{"compound": "YAu3Al3", "space_group": "P21/m, no. 11", "method": "r2SCAN", "Au–Al nearest-neighbor distance [Å]": 2.51, "Y–Au nearest-neighbor distance [Å]": 2.96}
{"compound": "Y2InAs", "space_group": "R-3m", "method": "r2SCAN+rVV10", "Y–As nearest-neighbor distance [Å]": 2.84, "Y–In nearest-neighbor distance [Å]": 3.23}
{"compound": "NiSnTaO6", "space_group": "P42nm, no. 102", "method": "r2SCAN+U", "Ta–O nearest-neighbor distance [Å]": 1.94, "Ni–O nearest-neighbor distance [Å]": 1.95, "Sn–O nearest-neighbor distance [Å]": 2.04}
{"compound": "FrPdIO6", "space_group": "P312, no. 149", "method": "r2SCAN", "I–O nearest-neighbor distance [Å]": 1.90, "Pd–O nearest-neighbor distance [Å]": 2.01, "Fr–O nearest-neighbor distance [Å]": 3.11}
{"compound": "BaIr2AsP", "space_group": "I4mm, no. 107", "method": "r2SCAN", "Ir–P nearest-neighbor distance [Å]": 2.34, "Ir–As nearest-neighbor distance [Å]": 2.48, "Ba–P nearest-neighbor distance [Å]": 3.39}
{"compound": "C6H7BrClN", "space_group": "Pca21", "method": "r2SCAN+rVV10", "H–N nearest-neighbor distance [Å]": 1.04, "C–H nearest-neighbor distance [Å]": 1.08, "NN C–C separation [Å]": 1.38, "C–Cl nearest-neighbor distance [Å]": 1.74, "H–Br nearest-neighbor distance [Å]": 2.25}
{"compound": "PuGe3", "space_group": "Pm-3m", "method": "r2SCAN", "Pu–Ge nearest-neighbor distance [Å]": 3.01}
{"compound": "Co2PdSe4", "space_group": "C2/m, no. 12", "method": "r2SCAN", "Co–Se nearest-neighbor distance [Å]": 2.35, "Pd–Se nearest-neighbor distance [Å]": 2.59}
{"compound": "V2CoRhGe2", "space_group": "Pm, no. 6", "method": "r2SCAN", "V–Co nearest-neighbor distance [Å]": 2.33, "Co–Ge nearest-neighbor distance [Å]": 2.35, "V–Rh nearest-neighbor distance [Å]": 2.44}
{"compound": "EuIrAgH6", "space_group": "F-43m, no. 216", "method": "r2SCAN", "Ir–H nearest-neighbor distance [Å]": 1.67, "Ag–H nearest-neighbor distance [Å]": 2.55, "Eu–H nearest-neighbor distance [Å]": 2.55}
{"compound": "La3Rh6Bi5", "space_group": "Pmmn", "method": "r2SCAN", "Rh–Bi nearest-neighbor distance [Å]": 2.66, "NN Rh–Rh separation [Å]": 2.78, "La–Rh nearest-neighbor distance [Å]": 3.07, "La–Bi nearest-neighbor distance [Å]": 3.30}
{"compound": "MgNb2Pd9", "space_group": "P4/mmm, no. 123", "method": "r2SCAN", "Nb–Pd nearest-neighbor distance [Å]": 2.68, "NN Pd–Pd separation [Å]": 2.75, "Mg–Pd nearest-neighbor distance [Å]": 2.78}
{"compound": "Nb3CoC", "space_group": "Cmcm, no. 63", "method": "r2SCAN", "Nb–C nearest-neighbor distance [Å]": 2.18, "Nb–Co nearest-neighbor distance [Å]": 2.54}
{"compound": "Zr6Co5Ir", "space_group": "Cmmm, no. 65", "method": "r2SCAN", "Zr–Co nearest-neighbor distance [Å]": 2.76, "Zr–Ir nearest-neighbor distance [Å]": 2.81}
{"compound": "Bi3SbAs4", "space_group": "Pm-3m, no. 221", "method": "r2SCAN+rVV10", "Bi–As nearest-neighbor distance [Å]": 2.96, "Sb–As nearest-neighbor distance [Å]": 2.96}
{"compound": "NaLiPbO3", "space_group": "C2/m, no. 12", "method": "r2SCAN", "Li–O nearest-neighbor distance [Å]": 2.12, "Pb–O nearest-neighbor distance [Å]": 2.18, "Na–O nearest-neighbor distance [Å]": 2.36}
{"compound": "Rb2LiSn4", "space_group": "P-1, no. 2", "method": "r2SCAN", "Li–Sn nearest-neighbor distance [Å]": 2.90, "Rb–Sn nearest-neighbor distance [Å]": 3.58}
{"compound": "SrTl2", "space_group": "P63/mmc, no. 194", "method": "r2SCAN", "NN Tl–Tl separation [Å]": 3.07, "Sr–Tl nearest-neighbor distance [Å]": 3.40}
{"compound": "IF3 (iodine(III) fluoride)", "space_group": "Pnma, no. 62", "method": "r2SCAN+rVV10", "I–F nearest-neighbor distance [Å]": 1.89}
{"compound": "Ca2Ge2Si", "space_group": "C2/m, no. 12", "method": "r2SCAN", "Ge–Si nearest-neighbor distance [Å]": 2.45, "NN Ge–Ge separation [Å]": 2.46, "Ca–Ge nearest-neighbor distance [Å]": 2.92, "Ca–Si nearest-neighbor distance [Å]": 2.96}
{"compound": "C12H8Ca2O6", "space_group": "P21/c, no. 14", "method": "r2SCAN+rVV10", "H–O nearest-neighbor distance [Å]": 0.96, "H–C nearest-neighbor distance [Å]": 1.08, "C–O nearest-neighbor distance [Å]": 1.26, "NN C–C separation [Å]": 1.37, "Ca–O nearest-neighbor distance [Å]": 2.32}
{"compound": "RbSbS6", "space_group": "P21/c", "method": "r2SCAN+rVV10", "NN S–S separation [Å]": 2.05, "Sb–S nearest-neighbor distance [Å]": 2.40, "Rb–S nearest-neighbor distance [Å]": 3.43}
{"compound": "Ba3Sb", "space_group": "Pnma", "method": "r2SCAN+rVV10", "Ba–Sb nearest-neighbor distance [Å]": 3.54}
{"compound": "Sr2Rh4GaSb3", "space_group": "P-4m2, no. 115", "method": "r2SCAN", "Rh–Ga nearest-neighbor distance [Å]": 2.59, "Rh–Sb nearest-neighbor distance [Å]": 2.59, "Sr–Rh nearest-neighbor distance [Å]": 3.40}
{"compound": "K3VSi2O7", "space_group": "Cmcm, no. 63", "method": "r2SCAN+U", "Si–O nearest-neighbor distance [Å]": 1.61, "V–O nearest-neighbor distance [Å]": 2.01, "K–O nearest-neighbor distance [Å]": 2.66}
{"compound": "SrMgRu2O8", "space_group": "P-3m1, no. 164", "method": "r2SCAN", "Ru–O nearest-neighbor distance [Å]": 1.75, "Mg–O nearest-neighbor distance [Å]": 2.06, "Sr–O nearest-neighbor distance [Å]": 2.60}
{"compound": "RhPt3Sn4", "space_group": "P2/m, no. 10", "method": "r2SCAN", "Rh–Sn nearest-neighbor distance [Å]": 2.70, "Pt–Sn nearest-neighbor distance [Å]": 2.71}
{"compound": "K3PmBi2Se6", "space_group": "C2/m, no. 12", "method": "r2SCAN+rVV10", "Pm–Se nearest-neighbor distance [Å]": 2.95, "Bi–Se nearest-neighbor distance [Å]": 2.96, "K–Se nearest-neighbor distance [Å]": 3.27}
{"compound": "K4NaNp3O12", "space_group": "Im-3m", "method": "r2SCAN", "Np–O nearest-neighbor distance [Å]": 1.87, "Na–O nearest-neighbor distance [Å]": 2.41, "K–O nearest-neighbor distance [Å]": 3.03}
{"compound": "Y2Cu3AuGe4", "space_group": "P-4m2", "method": "r2SCAN", "Cu–Ge nearest-neighbor distance [Å]": 2.33, "Au–Ge nearest-neighbor distance [Å]": 2.54, "Y–Ge nearest-neighbor distance [Å]": 3.13}
{"compound": "Sr3La3ScSe8", "space_group": "R-3m, no. 166", "method": "r2SCAN+rVV10", "Sc–Se nearest-neighbor distance [Å]": 2.80, "La–Se nearest-neighbor distance [Å]": 3.02, "Sr–Se nearest-neighbor distance [Å]": 3.05}
{"compound": "Mg2RhIr", "space_group": "Fm-3m, no. 225", "method": "r2SCAN", "Mg–Ir nearest-neighbor distance [Å]": 2.68, "Mg–Rh nearest-neighbor distance [Å]": 2.68}